Simulation summary

[DFT-r2SCAN] a Si dangling bond (backed by three O) near the interface of SiO2 on Si(110), 4.3 Å into the amorphous SiO2 from interface 2 (remark: one site in one model; the same calculation in HSE06 missed its lab check): (+1/0) charge transition level above the Si VBM = 0.54 eV